{"compound": "gas-phase reaction between CrO₂Cl₂ and NH₃ yielding the addition product CrO(NH₂)(OH)Cl₂", "method": "ωB97X-D3(BJ)", "remark": "a species has a lower, rearranged form", "internuclear distance R(H-N) of the ruptured bond in the reaction product [angstrom]": 3.76, "product Mayer bond order for the broken hydrogen–nitrogen bond": 0.00, "r(Cr–N) for the bond formed in the product [angstrom]": 1.78, "Mayer bond order of the product's new chromium–nitrogen bond": 1.43, "r(H–O) for the bond formed in the product [angstrom]": 0.97, "Mayer bond order of the product's new hydrogen–oxygen bond": 0.92}
{"compound": "gas-phase reaction Ru(chd)(CO)2 + cyclo[NHSiH2NHSiH2] → RuH(cyclo[NSiH2NHSiH2])(chd)(CO)2", "system": "second reactant: a molecular model of a silazane ring of two Si; surface modeled: silicon nitride; chd: 1,3-cyclohexadiene", "method": "ωB97X-D3(BJ)", "remark": "a structure keeps a stray imaginary mode", "r(H-N) for the reacting bond of reactant 2 [angstrom]": 1.00, "H–N Mayer bond order in the second reactant (reacting bond)": 0.96}